Calculated properties

GGA-PBEsol gives a Br dopant on a Se site in Cu₃NbSeTe₃ (R3m) (1 in every 4 substituted) a substitution energy E_sub of 1.10 eV.

r²SCAN gives a Ga dopant on a B site in Mg₂Ir₅B₂As (P4/mbm) (1 in every 12 substituted) (remark: doubtful) a substitution energy E_sub of 1.54 eV.

PET-OMat-S (machine-learned potential) gives a Li dopant on a Na site in cesium rubidium sodium sulfide CsRbNa₂S₂ (P4mm) (1 in every 8 substituted) a substitution energy E_sub of -0.20 eV.

HSE gives a Mg dopant on a vanadium site in pyrochlore Y₂V₂O₇ (1 in every 8 substituted) (remark: doubtful: the run may have ended in a false, metastable or unconverged electronic or spin state) a substitution energy E_sub of 2.89 eV.

SCAN+rVV10 gives a Pt dopant on an Ir site (4-fold site) in lanthanum iridium phosphide La₃Ir₄P₄ (Immm) (1 in every 12 substituted) (remark: doubtful: it includes the strain energy of another functional's geometry) a substitution energy E_sub of 0.09 eV.

HSE predicts that Mn substituting for Ca in CaF2 (Fm-3m) (1 in 8) has a substitution energy E_sub of 3.79 eV.

r²SCAN predicts that a Cl dopant on an O site (next to 2 B) in Ca₂B₂SiO₇ (P4̄2₁m) (1 in every 28 substituted) has a substitution energy E_sub of 8.96 eV.

AM05 predicts that a Ta dopant on a W site in tungsten hydride WH (P3̄m1) (1 in every 18 substituted) (remark: doubtful: it includes the strain energy of another functional's geometry) has a substitution energy E_sub of -0.20 eV.